Simulation summary

compound, symmetry, method, result
Na₂PaMoO₆, C2/m, r2SCAN, density of states effective mass for electrons 2.6 mₑ; electron effective density of states (Nc) at 300 K 1.1e+20 cm⁻³; separation between the lowest conduction band and the next one of the same spin 0.09 eV; hole mass 7.9 mₑ; valence-band density-of-states effective mass 13 mₑ; effective valence band density of states (300 K) 1.1e+21 cm⁻³
Rb₂U₃Se₈, C2/m, r2SCAN+rVV10, density of states effective mass for electrons 3.6 mₑ; electron effective density of states (Nc) at 300 K 1.7e+20 cm⁻³; separation between the lowest conduction band and the next one of the same spin 0.32 eV; energy offset to the CBM of the other spin channel 0.34 eV; hole mass 1.3 mₑ; valence-band density-of-states effective mass 3.0 mₑ